DFT results

| Formula | System | Functional | Remark | TS distance between the C and Ge atoms that become bonded [angstrom] | TS distance between the In and Ge atoms that become bonded [angstrom] | R(In-C) in the transition-state geometry, bond broken [angstrom] | Minimum possible magnitude of the imaginary frequency at the saddle point [cm-1] |
|---|---|---|---|---|---|---|---|
| otherwise clean Ge(001)-(2×1) surface | reaction In(CH3)2* → InCH3* + CH3* (decomposition of an adsorbed fragment; the group's CH3 moves to a surface Ge atom that is bonded to its site, and its In atom bonds to a surface Ge atom that is two bonds from its site) at neighbouring atoms of two dimers in one row (Ge-In(CH3)2 and Ge-CH3), surface supercell of 2.56 nm² | r2SCAN+rVV10 | the surface rearranged as it relaxed | 2.51 | 2.93 | 2.43 | 421 |